DFT results

Ba₂CrZrO₆ [I4/mmm]; r2SCAN + SOC; orbital moment μL of Cr for spins parallel to the c axis -0.004 μ_B
V₂PdPt₅ [Pbam]; r2SCAN; asymmetry parameter of the electric field gradient at V 0.47
K₂HgPt(CN)₆·2H₂O [P2₁/c]; r2SCAN+rVV10; electric field gradient Vzz at Hg -95.8 ×10²¹ V/m²; asymmetry parameter of the electric field gradient at Hg 0.20
1L Bi₂Te₃ in contact with W (111); r2SCAN+rVV10 with HSE06 band edges (remark: this method failed a lab check: a barrier's change between two contacts, against spectra); electron injection barrier -0.888 eV; hole injection barrier 1.325 eV
ordered CoGa₀.₂₅Al₀.₇₅ [Pmmm]; r2SCAN; Curie-Weiss temperature θCW -255 K
brannerite-type CuV2O6 [C2/m], Cu 2p core level, reference: copper, in space group 225; r2SCAN (remark: Divalent Cu's line probably comes out about 2 eV too low, so even the shift's sign may be wrong); electron binding energy with the valence band edge Ev taken as zero 930.58 eV; core-level binding energy shift -2.12 eV; final-state part of the XPS binding energy shift -1.43 eV
Na₂HgAuBr₆ [P1]; r2SCAN+rVV10; electric field gradient Vzz at Hg -40.4 ×10²¹ V/m²; asymmetry parameter of the electric field gradient at Hg 0.11; Hg NQCC (absolute value) 378 MHz; highest-frequency Hg NQR line 189 MHz; electric field gradient Vzz at Au 7.84 ×10²¹ V/m²; asymmetry parameter of the electric field gradient at Au 0.05
CrPt₂Zn [I4/mmm]; r2SCAN + SOC; orbital moment μL of Cr for spins parallel to the c axis 0.023 μ_B; chromium orbital moment m_orb for S ∥ a 0.057 μ_B